Relaxed structures from a DFT study of a free-standing 0.51 nm thick (10-10) film of Ti (P63/mmc); 4 atomic layers, both faces Ti-terminated and cut 0.85 Å above the next layer

They can include metastable forms, forms that only their symmetry keeps from distorting, and reference structures, such as a clean host or a free molecule. Many lattices were held, and may come from another functional.

A film (4 Ti atoms), relaxed in PBEsol:
4
Lattice="2.9357 0 0 0 4.6383 0 0 0 18.4" pbc="T T F"
Ti 0 1.16 7.704
Ti 1.468 3.479 8.448
Ti 1.468 1.16 9.952
Ti 0 3.479 10.696

A film (4 Ti atoms), relaxed in r2SCAN:
4
Lattice="2.9357 0 0 0 4.6383 0 0 0 18.4" pbc="T T F"
Ti 0 1.16 7.643
Ti 1.468 3.479 8.414
Ti 1.468 1.16 9.986
Ti 0 3.479 10.757

A film (4 Ti atoms, net moment 2.6 μB), relaxed in r2SCAN:
4
Lattice="2.9357 0 0 0 4.6383 0 0 0 18.4" pbc="T T F"
Ti 0 1.16 7.559
Ti 1.468 3.479 8.507
Ti 1.468 1.16 9.893
Ti 0 3.479 10.841
